crystal, functional, remark, result
ZrSiO4(101)–Pd(001) interface, r2SCAN+rVV10, this method failed a lab check: a work of adhesion's change between two substrates, work of separation 1.48 J/m²; work of adhesion (at most twice the metal's surface energy) 1.48 J/m²; contact angle 107 degrees
"Fd-3m ZrMo2(111) on Fm-3m Cu(111), fit 2", r2SCAN+rVV10, -, work of separation 4.01 J/m²; shortest distance across 2.53 Å; contact potential -0.147 eV
cubic RhSi(100) on a tetragonal PrOI(001) substrate, r2SCAN+rVV10, this method failed a lab check: work of separation, work of separation 0.374 J/m²
Pmn21 Ag3PS4(010) on Pmn21 Cu3PSe4(010), r2SCAN+rVV10, -, work of separation 0.718 J/m²; shortest distance across 2.27 Å; interface dipole 0.0480 eV